| crystal | symmetry | case | functional | remark | result |
|---|---|---|---|---|---|
| a-HfO2 slab with 6.7 surface OH per nm² | - | H2O adsorbed on a full inhibitor layer of ethanol (bound by EtOH + OH* → C2H5O* + H2O; 5.9 per nm²), 10 Pa gas pressure, 1.19 nm² cell | transition-state theory on r2SCAN+rVV10 | this method missed its lab check on layers' densities and losses; one patch of a glass that a learned potential made; the reference surface relaxed to a lower form | base-10 logarithm of the equilibrium fractional coverage of the intact adsorbate at 250 °C, without reactions -2.0 |
| the gas-phase ligand exchange Al(C2H5)3 + BH3 → AlH(C2H5)2 + BH2CH2CH3 | - | - | ωB97X-D3(BJ) | - | r_Al–H (new bond in product 1) 1.60 Å; BO_Mayer(Al–H) of the new bond in product 1 0.95; Hirshfeld charge q(Al) in the first product 0.54 e; B–C internuclear separation for the new bond in the second-listed product 1.56 Å; Mayer bond order of the second product's new boron–carbon bond 1.10; Hirshfeld charge of the boron atom in the second product 0.17 e |
| gaseous AlI2 | - | name: aluminium diiodide | r2SCAN-D4//ωB97X-D3(BJ) | not checked against measurements | VIE 8.04 eV; vertical EA 1.75 eV; adiabatic electron affinity (AEA) 2.41 eV; E(neutral) − E(anion) at the anion's equilibrium geometry 2.77 eV |
| AlN(0001) with three NH2 and one NH3 per four surface Al atoms | - | reaction Ru(tmm)(CO)3 → Ru(tmm)(CO)2* + CO (Ru(tmm)(CO)3 = tricarbonyl(trimethylenemethane)ruthenium), 10 Pa gas pressure, 1.00 nm² cell | transition-state theory on rev-vdW-DF2//r2SCAN+rVV10 | this method missed its lab check on sticking probabilities; the polar slab has an unscreened field; the saddle may be that of another motion | log10(r_net / s⁻¹) per site at 150 °C, competing reactions neglected -16.2; log10(r_net / s⁻¹) per site at 250 °C, competing reactions neglected -13.1; log10(r_net / s⁻¹) per site at 350 °C, competing reactions neglected -10.9; log10(r_net / s⁻¹) per site at 450 °C, competing reactions neglected -9.3 |
| W(110) (clean surface) | - | tetrakis(dimethylamido)hafnium adsorbed on a full inhibitor layer of C6H6 (bound by C6H6 → C6H5* + ½ H2; 2.7 per nm²), less one molecule per cell,, 1.48 nm² supercell | rev-vdW-DF2//r2SCAN+rVV10 | not checked against measurements | adsorption energy of the intact molecule, negative when bound -0.90 eV |
| rearranged form of bare β-Ga2O3(010), after adsorbing 7.3 H per nm² | - | reaction 1/2 H2(g) → H(surface), 1.37 nm² cell | r2SCAN+rVV10 | not checked against measurements; a rebuilt layer, which a real surface needn't reach | cumulative average reaction energy up to this coverage, starting from zero -0.66 eV; average reaction energy from 2.9 per nm² to this coverage -0.62 eV |
| the gas-phase dissociation CHF2CHF → CHF2 + CHF | - | parent molecule: 1,2,2-trifluoroethyl radical | r2SCAN-D4//ωB97X-D3(BJ) | not checked against measurements | ΔE_diss(0 K) 3.83 eV |
| SiH3Cl(ads) on NbSi2(10-12) with Si termination | - | - | detailed balance with unit sticking on optB88-vdW//rev-vdW-DF2 | the same calculation in rev-vdW-DF2 missed its lab check on binding energies; some starts fell apart, so it may be short-lived | log10 of the desorption rate constant in s⁻¹ at 200 °C 7.9; log10 of the desorption rate constant in s⁻¹ at 300 °C 9.4; log10 of the desorption rate constant in s⁻¹ at 400 °C 10.4 |
| a-InGaZnO4 | - | O atom (of a hydroxyl; neighbours Ga at 2.02 Å (which has 6 O), In at 2.23 Å (5 O), In at 2.48 Å (5 O); H at 0.981 Å; 0.98 Å from the defect) at interstitial H (charge +1; as a hydroxyl; nearest metals In at 2.3 Å, Ga at 2.4 Å, In at 2.5 Å, Ga at 2.6 Å and Ga at 2.9 Å) | LAK ΔSCF on r2SCAN geometries | a learned potential made the glass; without the cell's charged background, about 0.2 eV higher per unit of positive charge | ΔBE(O 1s) relative to the O mean in the defect-free film 1.44 eV |
| gas-phase ion-pair formation e⁻ + AcOtBu → tBu⁺ + OAc⁻ + e⁻ | - | parent molecule: tert-butyl acetate | PBE0-D3(BJ)//ωB97X-D3(BJ) | not checked against measurements | 0 K thermochemical limit for the reaction 7.16 eV |
| α-cristobalite SiO2(101) with 4.9 single silanols per nm² | - | etch step (*O)2GeF2 + HCl(g) → (*O)GeClF2 + *OH (HCl breaking the Ge-O back bond; once the site has reacted with 1 HF; Ge in place of the reacting Si atom), 1.63 nm² cell | HSE06-D3(BJ)//r2SCAN+rVV10 | not checked against measurements | binding energy of the reactant to the surface (negative if bound) -0.41 eV; reaction energy from separated reactants to product -0.46 eV |
| reaction Rh(acac)3(g) + 57/2 O3(g) → Rh(s) + 9 CO2(g) + 6 CO(g) + 57/2 O2(g) + 21/2 H2O(g) | - | acac: acetylacetonate | RPBE//rev-vdW-DF2 | this method missed its lab check, putting depositions too far uphill | electronic energy change of the reaction, ΔE -94.64 eV; ΔG at 200 °C with each gas at 1 bar -112.20 eV; ΔG at 300 °C with each gas at 1 bar -115.83 eV; ΔG at 400 °C with each gas at 1 bar -119.39 eV |
| Si–N bond-breaking reaction between HF and Si(NH2)2-NH in the Si3N4 model ring Si(NH2)2NH(SiH2NH)2 under aqueous conditions | - | 1 M etchant, 3 more waters treated explicitly, associative channel | ωB97M-V/C-PCM//B3LYP-D4 | this method missed its lab check | G(INT4, adduct) − G(separated reactants) at 25 °C -0.8 kJ/mol; Gibbs energy ΔG of the post-reactive complex relative to the reactants at infinite separation (25 °C) -78.4 kJ/mol |
| otherwise H-covered Si(110) | - | band of the umbrella of CH3 bonded to Si (one mode per cell) at the reacting site after the step SiH3CH3(g) → SiH2CH3* + H* (at two bonded surface atoms (bare Si and bare Si)), 1.3 nm² cell | PBEsol | not checked against measurements; the product may have lower forms; rough, from few k-points | absolute IR intensity A per cell (E ∥ surface, both directions summed) 3.1 km/mol |
| gaseous IrHCl3 | - | name: trichlorohydridoiridium | ωB97M-V//ωB97X-D3(BJ) | not checked against measurements; spin-contaminated | VIE 9.66 eV |
| SiClN(C(CH3)(NCH(CH3)2))(CH(CH3)2)* decomposition to SiCl* and iPr-amd* on CoSi2(110) with Co/Si termination | - | iPr-amd: N,N'-diisopropylacetamidinate | RPBE//rev-vdW-DF2 | not checked against measurements | ΔE of reaction with adsorbates at infinite separation -1.02 eV |
| P21/c HfO2 with 6.25% of the cations replaced by Lu and 6.25% by Nb | - | σ = 0, single SQS configuration, Hf28Lu2Nb2O64 | r2SCAN+rVV10 | - | mean Lu charge state from Bader partitioning, positive for electron loss 2.21 e; mean Hf charge state from Bader partitioning, positive for electron loss 2.72 e; mean Nb charge state from Bader partitioning, positive for electron loss 2.88 e; mean O charge state from Bader partitioning, positive for electron loss -1.35 e |
| otherwise H-covered 4H-SiC(000-1) with bilayer steps | - | band of the Si-H stretch of SiH3 bonded to Si (the lower in wavenumber of 2 such; one mode per cell) at the reacting site after the step SiH4(g) → SiH3* + H* (at an atom of a step's edge and the lower terrace's nearest (bare Si and bare C); with very narrow terraces), cell area 2.6 nm² | rev-vdW-DF2 | the product may have lower forms | harmonic frequency 2089 1/cm |
| reaction CuI* → Cu* + I* on Al-terminated θ-CuAl2(001) precovered with 10.9 Al per nm² | - | surface cell area 1.46 nm² | RPBE//rev-vdW-DF2 | an adsorbed state may be short-lived; it may split as it lands; the saddle has no imaginary mode on a rigid slab | transition-state energy relative to the adsorbed reactant 0.29 eV |
| Mo(PhMe)2 adsorbed on Mo(110) | - | - | rev-vdW-DF2 | - | smallest bond length between C of the adsorbate and Mo of the surface 2.25 Å; maximum Mo-C bond length within the adsorbate 2.48 Å; longest C-C bond length in the adsorbate 1.50 Å |
| wurtzite Zn0.67Mg0.33O containing 16.7 at.% beryllium relative to total cations | - | zero stress, single Zn24Mg16Be8O48 SQS, lowest-energy unconstrained switching path found, 48 f.u. reversed | LDA | not checked against measurements | ferroelectric switching barrier 47.3 meV per formula unit |
| gaseous CuCp(C2Me2) | - | name: (2-butyne)(cyclopentadienyl)copper | B2GP-PLYP-D3(BJ)//ωB97X-D3(BJ) | not checked against measurements | VIE 7.04 eV; adiabatic ionization energy (AIE) 6.99 eV |
| pristine Cu2O(111) | - | ordered monolayer of the thiol C7H8S (R-SH → RS* + H*, R = benzyl, H* on a surface anion), grafting density 3.23 molecules/nm², 1 per simulation cell | BEEF-vdW on rev-vdW-DF2 geometries | not checked against measurements; a non-stoichiometric surface may be more stable; includes a rearrangement of the surface | energy of reaction per attached molecule starting from the unfunctionalised substrate and the gas (negative if downhill) -1.78 eV |
| As dangling bond (back-bonded to two Ga and one In) with added F near the Al2O3/In0.5Ga0.5As(110) interface | - | 1.0 Å into In0.5Ga0.5As from interface 2, the lower-side (110) In0.5Ga0.5As–Al2O3 interface | HISS | one site in one model; the site was built around H, so may be tight; a lower structure may be missing; the passivant also bonds to other atoms; not checked against measurements | energy required to remove the F atom to a free neutral atom at fixed defect charge 0 3.54 eV; fluorine binding energy referenced to the free atom (Fermi energy at the In0.5Ga0.5As valence-band maximum, positive if favourable) 3.54 eV; F removal energy referenced to the free atom at E_F = (E_c + E_v)/2 of In0.5Ga0.5As (positive if bound) 3.13 eV |
| isolated neutral Cu–Mo atom pair | - | pair energy minus the sum of the isolated-atom energies, lowest state found | scalar-relativistic CCSD(T) | not checked against measurements | energy relative to the separated atoms at R = 0.7 Å 559.3 eV; energy relative to the separated atoms at R = 0.8 Å 320.1 eV; energy relative to the separated atoms at R = 0.9 Å 192.1 eV; energy relative to the separated atoms at R = 1.4 Å 18.97 eV; energy relative to the separated atoms at R = 1.8 Å 2.022 eV; energy relative to the separated atoms at R = 2 Å -0.228 eV |
| SiCl2I2(ads) on Si-terminated MoSi2(112), tetragonal phase | - | - | optB88-vdW//rev-vdW-DF2 | the same calculation in rev-vdW-DF2 missed its lab check; an adsorbate has partly split | adsorption energy ΔE_ads (exothermic negative) -1.07 eV; E_form using HCl, SiH4, HI and H2 gases as references -4.02 eV |
| Cu(111) (clean surface) | - | reaction Mo(MeCp)(CO)2(NO) → Mo(MeCp)(CO)(NO)* + CO* (Mo(MeCp)(CO)2(NO) = dicarbonyl(methylcyclopentadienyl)(nitrosyl)molybdenum), 10 Pa gas pressure, 0.88 nm² cell | transition-state theory on r2SCAN+rVV10 | this method missed its lab check on sticking probabilities; a lower path may exist; the saddle may be that of another motion; with estimated vibrations | Arrhenius E_a of the reaction from the adsorbed state at 250 °C 0.72 eV; log10 of the prefactor of the reaction from the adsorbed state in s⁻¹ at 250 °C 13.3; log10[k(250 °C)/s⁻¹] for the adsorbed precursor state reacting 6.3; log10 k_r (reverse reaction, k_r in s⁻¹) at 250 °C 1.0; log10 of the forward rate per site in s⁻¹ at 250 °C, ignoring the reverse reaction 3.7 |
| Pca2_1 ZrO2 (111) slab in vacuum (4 cation layers) | - | P along [001], double-sided H2O adsorption (4 per face) with 1 H⁺ removed at P+ and re-adsorbed at P−, all per 46 Å² cell | r2SCAN+rVV10 | not checked against measurements | surface energy σ (mean of both faces, relative to the crystal and free H2O at 0 K) -0.3 J/m^2; formation energy relative to monoclinic P21/c bulk and gas-phase H2O at 0 K -79.1 meV per cation; energy of the parent bulk crystal relative to the bulk monoclinic (P21/c) phase 34.8 meV per cation; reaction energy per cell of the bare film taking up H2O (negative when exothermic) -10.712 eV |
| CsCl-type RuSi | Pm-3m | - | r2SCAN + SOC | not checked against measurements | product of bulk resistivity and electron mean free path, ρ₀λ, for constant mean free path 18.3 ×10⁻¹⁶ Ω m² |
| a free-standing (001) film of 12 cation layers cut from polar orthorhombic (Pca21) Hf0.5Zr0.5O2 | - | polar axis c, Hf and Zr in alternate planes, with 2 H2O taken up on each face and 1 × (H⁺ taken off on the positive face and H⁺ added on the negative face) per 26 Å² cell | r2SCAN+rVV10 | not checked against measurements; rough, as the bare film leaves this phase | reaction energy per cell of the bare film taking up H2O (negative when exothermic) -7.557 eV |
| clean RuAl(110) surface | - | surface Ru atom (bonded to H, 6 Al and 4 Ru; level with the adsorbate-free surface's top heavy atom; one of 2 alike) beside intact adsorbed Ti(NMe2)4, adsorbed at a surface density of 1.00 × 10¹⁴ per cm² | PBEsol ΔSCF on r2SCAN+rVV10 geometries | its lab check passed, but had no case like this; its calibration, in a metal, may not carry over | E_B(Ru 3d5/2) (E_F = 0, calibrated to one experimental line) 278.56 eV |
| one W atom on free-standing monolayer h-BN with a four-atom hole (one B and its three neighbours) | - | where it lands, in a periodic sheet of 68 atoms | r2SCAN+rVV10 | - | top filled electronic level, measured from the vacuum level on the side where the atom sits -4.06 eV; bottom empty electronic level, measured from the vacuum level on the side where the atom sits -2.84 eV |